Cu4PtRh3 [P2/m], at the lattice parameters of Co3PtCu4 by r²SCAN -> ⟨dNN⟩ 2.495 Å, mean distance between the rhodium site and the 12 closest atoms 2.586 Å
Lu2SeSi [R-3m], at the lattice parameters of Sc2SiSe by r²SCAN -> ⟨dNN⟩ 2.722 Å, mean distance between the lutetium site and the 6 closest atoms 2.745 Å
As2BaO11Ta2 [R-3m], shear strain of +3% between the [1-100] and [11-20] directions by r²SCAN -> ⟨dNN⟩ 1.825 Å, shortest As nearest-neighbour distance 1.661 Å, longest As–neighbour distance in the first coordination sphere 1.701 Å
HfCrIr6 [P4/mmm], on the lattice of HfCrPt6 by GGA-PBEsol -> ⟨dNN⟩ 2.719 Å, mean distance between the iridium site and the 12 closest atoms 2.777 Å
As6La5Sc [C2/m], at the lattice parameters of La5ScSb6 by r²SCAN -> ⟨dNN⟩ 3.159 Å, mean distance between the arsenic site and the 6 closest atoms 3.231 Å
HfPtS8Zr2 [P2/m], at the lattice parameters of HfZr2PtSe8 by r2SCAN+D3(BJ) -> ⟨dNN⟩ 2.513 Å, mean distance between the sulfur site and the 3 closest atoms 2.546 Å
Ga6InP7 [I-4m2], ε_biax = +2% in the (110) plane, all other strains zero by HSE -> ⟨dNN⟩ 2.413 Å, shortest Ga nearest-neighbour distance 2.398 Å, longest Ga–neighbour distance in the first coordination sphere 2.406 Å
F6FeGaRb [P312], shear strain of +3.6% between the [0001] and [1-100] directions by HSE -> ⟨dNN⟩ 2.019 Å, shortest Rb nearest-neighbour distance 2.786 Å, longest Rb–neighbour distance in the first coordination sphere 2.910 Å
Ag2CuN [C2/m], at the lattice parameters of CuAg2O by r²SCAN -> ⟨dNN⟩ 2.116 Å, mean distance between the nitrogen site and the 2 closest atoms 1.921 Å
AlC2OTi4 [P-6m2], at the lattice parameters of Ti4GaC2O by r²SCAN -> ⟨dNN⟩ 2.201 Å, mean distance between the aluminum site and the 12 closest atoms 2.928 Å
AlBr4Ga3S4 [Cm], at the lattice parameters of AlGa3S4I4 by HSE06+D3 -> ⟨dNN⟩ 2.277 Å, average first-shell bond length around the Br site 2.266 Å
NbW [Amm2], +1.6% [001] uniaxial strain, lateral dimensions fixed by r²SCAN -> ⟨dNN⟩ 2.777 Å, shortest Nb nearest-neighbour distance 2.784 Å, longest Nb–neighbour distance in the first coordination sphere 3.325 Å
TiCo2IrSi5 [P3m1], +1% biaxial strain in the (0001) plane, other dimensions held by r²SCAN -> ⟨dNN⟩ 2.345 Å, shortest Ti nearest-neighbour distance 2.405 Å, longest Ti–neighbour distance in the first coordination sphere 2.764 Å
Hg2Pb2STe3 [P3m1], at the lattice parameters of Cd2Hg2STe3 by r²SCAN -> ⟨dNN⟩ 2.768 Å, mean distance between the lead site and the 4 closest atoms 2.951 Å
Ag2SiTe3 [Cm], shear strain of +2.25% between the [100] and [010] directions by r²SCAN -> ⟨dNN⟩ 2.598 Å, shortest Te nearest-neighbour distance 2.473 Å, longest Te–neighbour distance in the first coordination sphere 2.974 Å
C18H4Cl4As4S4 [P-1], +3% [001] uniaxial strain, lateral dimensions fixed by r2SCAN+D3(BJ) -> ⟨dNN⟩ 1.458 Å, shortest C nearest-neighbour distance 1.082 Å, longest C–neighbour distance in the first coordination sphere 1.397 Å
AuInPd2Sn4 [P-3m1], at the lattice parameters of AuCu2InSn4 by r²SCAN -> ⟨dNN⟩ 2.723 Å, mean distance between the palladium site and the 8 closest atoms 2.742 Å
Ag2YGaGeO6 [C2], on the lattice of Ag2InGaGeO6 by r²SCAN -> ⟨dNN⟩ 1.973 Å, mean distance between the yttrium site and the 6 closest atoms 2.230 Å
CeCoNiSb2 [P4/nmm], at the lattice parameters of CeCoNiAs2 by GGA-PBEsol -> ⟨dNN⟩ 2.469 Å, average first-shell bond length around the Sb site 2.357 Å
silver antimony telluride [Amm2], at the lattice parameters of AuSbTe2 by r²SCAN -> ⟨dNN⟩ 2.901 Å, mean distance between the silver site and the 6 closest atoms 2.915 Å
Hg2MgSe4Zn [R3m], at the lattice parameters of MgHg2ZnS4 by GGA-PBEsol -> ⟨dNN⟩ 2.431 Å, mean distance between the selenium site and the 4 closest atoms 2.471 Å
Ba2MgO6U [Fm-3m], ε_biax = +3% in the (111) plane, all other strains zero by r²SCAN -> ⟨dNN⟩ 2.286 Å, shortest Ba nearest-neighbour distance 2.985 Å, longest Ba–neighbour distance in the first coordination sphere 3.056 Å
Bi2ClIS2 [P3m1], at the lattice parameters of Bi2Se2ICl by HSE06+D3 -> ⟨dNN⟩ 2.852 Å, mean distance between the sulfur site and the 3 closest atoms 2.740 Å
Al3As6Ga2In [P3m1], +1.6% [11-20] uniaxial strain, lateral dimensions fixed by HSE -> ⟨dNN⟩ 2.477 Å, shortest As nearest-neighbour distance 2.453 Å, longest As–neighbour distance in the first coordination sphere 2.638 Å